Calculated properties

Cu1 S1 Sb1 Si1 [R3m, rhombohedral]
functional: r²SCAN
volumetric mass density: 4.658 g/cm3
average distance from each atom to its closest neighbor: 2.293 Å
unit-cell parameter a: 3.961 Å
c-axis lattice parameter: 19.32 Å
mean bond length between the Sb site and its 4 nearest neighbours: 2.584 Å

PtPdNi2Si2 [P4mm]
functional: GGA-PBEsol
mean density of states in a window of roughly ±0.2 eV centred on E_F: 0.156 states/eV per atom
Hill shear modulus: 75.11 GPa
aggregate Young's modulus Y (VRH): 202.5 GPa
elastic stiffness c11: 278.3 GPa
elastic stiffness c12: 198.0 GPa
elastic stiffness c13: 167.8 GPa